First-principles data

[r2SCAN meta-GGA] PaY2Li2S6 (C2/m, no. 12): local magnetic moment on Pa = 0.90 μB
[r2SCAN meta-GGA] ZnHgKF6 (P-31c, no. 163): local magnetic moment on Hg = 0.24 μB, local magnetic moment on Zn = 0.08 μB, local magnetic moment on F = 0.12 μB
[r2SCAN+rVV10] PuLiBr3 (P21/m, no. 11): local magnetic moment on Pu = 5.29 μB
[r2SCAN meta-GGA] Ni4NbB2 (Cmmm, no. 65): local magnetic moment on Nb = 0.04 μB